Q: What does PET-MAD-S 1.6 (machine-learned potential) give for CaY2SnN (P4/mmm)?
A: The elastic constant C44 is 63.44 GPa, the Poisson's ratio (Hill average) is 0.189, the longitudinal speed of sound in a polycrystal is 5.499 km/s, the transverse speed of sound in a polycrystal is 3.405 km/s and the elastic Debye temperature is 397.3 K.

Task: estimate the PBEsol result for EuOH (R-3m) (biaxially strained by -3% in the (0001) plane).
Answer: strain normal to the (0001) plane 2.169 %

Task: estimate the PBEsol result for Au3LiZn2 (P4/mmm).
Answer: volume 14.9 Å³ per atom

Q: What does PBEsol give for CaAuInGa (C2/m) (under 3 GPa)?
A: The lowest optical phonon at the zone centre (negative if imaginary) is 67.63 cm⁻¹.